* γ-Y2Si2O7, point defect Na_i: the study of a defect (r2SCAN, against HSE06's band edges, with one trapped carrier's self-interaction removed) defect formation energy at mid-gap under the most favorable growth conditions 0.84 eV, interstitial E_f at E_F = E_g/2 (elemental chemical potential) -0.08 eV
* orthorhombic AgTaP2O6(P2O7) in P2_12_12_1, No. 19, point defect Zn_i: the study of a defect (r2SCAN, against HSE06's band edges, with one trapped carrier's self-interaction removed) defect formation energy at mid-gap under the most favorable growth conditions 1.96 eV, interstitial E_f at E_F = E_g/2 (elemental chemical potential) -0.82 eV
* orthorhombic MgHg2S3 (magnesium mercury sulfide) in Imm2, No. 44, point defect Cl_S: the study of a defect (r2SCAN+rVV10, against HSE06's band edges) defect formation energy at mid-gap under the most favorable growth conditions 0.05 eV
* Sr4Ti3O10 in I4/mmm, interstitial F: the study of a defect (r2SCAN, against HSE06's band edges) defect formation energy at mid-gap under the most favorable growth conditions 1.12 eV, interstitial E_f at E_F = E_g/2 (elemental chemical potential) -2.68 eV
* MgZnTe2 in P-4m2, P on Te's site: the study of a defect (r2SCAN+rVV10, against HSE06's band edges, with one trapped carrier's self-interaction removed) defect formation energy at mid-gap under the most favorable growth conditions 0.56 eV
* 3R-MoSe2 in R3m, interstitial N: the study of a defect (r2SCAN+rVV10, against HSE06's band edges) defect formation energy at mid-gap under the most favorable growth conditions 3.33 eV, interstitial E_f at E_F = E_g/2 (elemental chemical potential) 2.30 eV
* Ca2Ge7O16 in P-4b2, Ca vacancy: the study of a defect (r2SCAN, against HSE06's band edges, with one trapped carrier's self-interaction removed) defect formation energy at mid-gap under the most favorable growth conditions 3.40 eV
* CdGa4Sb4S in R3m, interstitial H: the study of a defect (r2SCAN+rVV10, against HSE06's band edges) defect formation energy at mid-gap under the most favorable growth conditions 1.73 eV
* β-TaON in P2_1/c, No. 14, point defect Mn_i: the study of a defect (r2SCAN, against HSE06's band edges) defect formation energy at mid-gap under the most favorable growth conditions 1.47 eV, interstitial E_f at E_F = E_g/2 (elemental chemical potential) 1.32 eV
* Cu2InAlTe4 in I-4, Ni on Cu's site: the study of a defect (r2SCAN+rVV10, against HSE06's band edges) defect formation energy at mid-gap under the most favorable growth conditions 0.71 eV
* monoclinic SiO2 in Cm, No. 8, point defect Ga_Si: the study of a defect (r2SCAN, against HSE06's band edges, with one trapped carrier's self-interaction removed) defect formation energy at mid-gap under the most favorable growth conditions 1.28 eV
* monoclinic Zn4V2O9 (zinc vanadium oxide) in P2_1, No. 4, point defect Ag_Zn: the study of a defect (r2SCAN, against HSE06's band edges) defect formation energy at mid-gap under the most favorable growth conditions 1.20 eV
* Hg2Cd2ZnSe5 in I-4m2, interstitial Al: the study of a defect (r2SCAN+rVV10, against HSE06's band edges) defect formation energy at mid-gap under the most favorable growth conditions 0.80 eV, interstitial E_f at E_F = E_g/2 (elemental chemical potential) -1.06 eV
* tetragonal ordered CdSn0.5Si0.5P2 in I-4, No. 82, point defect Bi_Sn: the study of a defect (r2SCAN, against HSE06's band edges) defect formation energy at mid-gap under the most favorable growth conditions 1.51 eV, E_form (lowest-energy defect site, midgap E_F, growth conditions favouring the defect) 1.51 eV
* Cu2ZnSnS4 in I-42m, interstitial Cu: the study of a defect (r2SCAN, against HSE06's band edges) defect formation energy at mid-gap under the most favorable growth conditions 1.18 eV, interstitial E_f at E_F = E_g/2 (elemental chemical potential) 1.18 eV
* tetragonal ErVO4 (erbium vanadium oxide) in I4_1/a, No. 88, point defect C_i: the study of a defect (r2SCAN, against HSE06's band edges) defect formation energy at mid-gap under the most favorable growth conditions 1.98 eV, interstitial E_f at E_F = E_g/2 (elemental chemical potential) 1.98 eV
* orthorhombic ordered In0.5Al0.5N in Pna2_1, No. 33, point defect Ni_In: the study of a defect (r2SCAN, against HSE06's band edges) defect formation energy at mid-gap under the most favorable growth conditions 2.83 eV, E_form (lowest-energy defect site, midgap E_F, growth conditions favouring the defect) 2.83 eV
* cubic ordered In0.75Ga0.25Sb in P-43m, No. 215, point defect Na_i: the study of a defect (r2SCAN+rVV10, against HSE06's band edges) defect formation energy at mid-gap under the most favorable growth conditions 0.27 eV, interstitial E_f at E_F = E_g/2 (elemental chemical potential) -0.51 eV
* tetragonal Ag3InGa2Se6 (silver indium gallium selenide) in I-4, No. 82, point defect F_i: the study of a defect (r2SCAN+rVV10, against HSE06's band edges) defect formation energy at mid-gap under the most favorable growth conditions 0.90 eV, interstitial E_f at E_F = E_g/2 (elemental chemical potential) -2.43 eV
* Bi12GeO20 in I23, interstitial Mg: the study of a defect (r2SCAN, against HSE06's band edges) defect formation energy at mid-gap under the most favorable growth conditions 1.98 eV, interstitial E_f at E_F = E_g/2 (elemental chemical potential) -1.81 eV
* cubic ordered Mg0.25Cd0.75S in P-43m, No. 215, point defect P_S: the study of a defect (r2SCAN+rVV10, against HSE06's band edges, with one trapped carrier's self-interaction removed) defect formation energy at mid-gap under the most favorable growth conditions 1.42 eV
* α-As2Te3 in C2/m, No. 12, point defect Li_i: the study of a defect (r2SCAN+rVV10, against HSE06's band edges) defect formation energy at mid-gap under the most favorable growth conditions 0.56 eV, interstitial E_f at E_F = E_g/2 (elemental chemical potential) -1.20 eV
* orthorhombic Y2HfO5 (yttrium hafnium oxide) in Cmcm, No. 63, point defect Cu_i: the study of a defect (r2SCAN, against HSE06's band edges) defect formation energy at mid-gap under the most favorable growth conditions 0.90 eV, formation energy of interstitial Cu at mid-gap, referenced to elemental Cu 0.90 eV
* monoclinic Ag2(ClO4)(SCN) in C2/c, No. 15, point defect Ga_i: the study of a defect (r2SCAN, against HSE06's band edges) defect formation energy at mid-gap under the most favorable growth conditions 5.20 eV, interstitial E_f at E_F = E_g/2 (elemental chemical potential) 1.31 eV